{"compound": "zincblende GaP", "space_group": "F-43m", "system": "Hf substitutional on Ga, charge +1, atom: P with 3 Ga at 2.39 Å and 1 Hf at 2.49 Å, 2.5 Å from the defect", "method": "PBEsol ΔSCF on r²SCAN geometries", "remark": "such values missed their lab check, which had only other elements; one k-point can split like atoms by about 0.3 eV", "P 2p BE shift vs. pristine crystal [eV]": 0.13}
{"compound": "zincblende InP", "space_group": "F-43m", "system": "Sc substitutional on In, charge 0, atom: P with 1 Sc at 2.55 Å and 3 In at 2.56 Å, 2.5 Å from the defect", "method": "PBEsol ΔSCF on r²SCAN geometries", "remark": "such values missed their lab check, which had only other elements; one k-point can split like atoms by about 0.3 eV", "P 2p BE shift vs. pristine crystal [eV]": -0.25}
{"compound": "hafnon (HfSiO4)", "system": "P substitutional on Si next to a Ti substitutional on Hf, charge +1, atom: P with 4 O at 1.53 to 1.55 Å, part of the defect", "method": "HSE06 ΔSCF on r²SCAN geometries", "remark": "such values missed their lab check, which had only other elements", "ΔEB(P 2p) relative to P_Si (q = +1) [eV]": -0.21}